Calculated properties

1. M-phase (P21/c) HfO2 (001) film with 6 layers of metal ions and vacuum on both sides, 2×1 cell, bare, doped with 2 Y for Hf and 1 O vacancy per 53 Å² cell, dopants in the second cation layer: r2SCAN on r2SCAN+rVV10 geometries (remark: the same calculation in r2SCAN+rVV10 missed its lab check; includes a move of the O vacancy to the surface; the doped film is only metastable with the dopants in the middle) segregation energy relative to the middle of the film (negative = favorable) -0.446 eV per Y
2. isolated slab with 6 metal-atom layers built from bulk ferroelectric Pca21 ZrO2 in the (100) orientation, polar c direction, nothing adsorbed, each 51 Å² 1×2 cell with 1 O vacancy and 2 Y in place of Zr, Y in the second cation plane from the top: r2SCAN on r2SCAN+rVV10 geometries (remark: the same calculation in r2SCAN+rVV10 missed its lab check; the doped film is only metastable; the doped film is only metastable with the dopants in the middle) segregation energy relative to the middle of the film (negative = favorable) -0.109 eV per Y